Simulation summary

When the Ca–Cu complex (Ca_Hf–Cu_i) in monoclinic HfO2 (P2_1/c, monoclinic) (charge +1, atom: Ca with 7 O at 2.20 to 2.38 Å and 1 Cu at 2.56 Å, part of the defect) is calculated with r²SCAN ΔSCF (remark: such values missed their lab check, which had only other elements), the Ca 2p XPS chemical shift vs. Ca on the Hf site (q = -2) is 0.67 eV, the initial-state term of ΔE_B(Ca 2p) (reference: Ca on the Hf site, defect charge -2) is 0.80 eV and the final-state component of the Ca 2p CLS (vs. Ca_Hf with q = -2) is -0.13 eV.

When the Ca–H complex (Ca_La–H_i) in rhombohedral AlLaO3 (charge 0, atom: Ca with 1 H at 2.26 Å, 11 O at 2.42 to 2.98 Å and 2 Al at 3.05 to 3.06 Å, part of the defect) is calculated with PBEsol ΔSCF on r²SCAN geometries (remark: such values missed their lab check, which had only other elements), the Ca 2p XPS chemical shift vs. Ca on the La site (q = -1) is -0.07 eV.

When Ca on Ga's site next to F on N's site in wurtzite GaN (P63mc) (charge -1, atom: Ca with 1 F at 2.14 Å and 3 N at 2.21 to 2.26 Å, part of the defect) is calculated with HSE06 ΔSCF on r²SCAN geometries (remark: such values missed their lab check, which had only other elements), the Ca 2p XPS chemical shift vs. Ca on the Ga site (q = -1) is 0.37 eV.

When the Ca–Ta complex (Ca_Zr–Ta_Zr) in monoclinic ZrO2 (P2_1/c, monoclinic) (charge -1, atom: Ca with 7 O at 2.22 to 2.40 Å, part of the defect) is calculated with r²SCAN ΔSCF (remark: such values missed their lab check, which had only other elements), the Ca 2p XPS chemical shift vs. Ca on the Zr site (q = -2) is 0.27 eV, the initial-state term of ΔE_B(Ca 2p) (reference: Ca on the Zr site, defect charge -2) is 0.26 eV and the final-state component of the Ca 2p CLS (vs. Ca_Zr with q = -2) is 0.01 eV.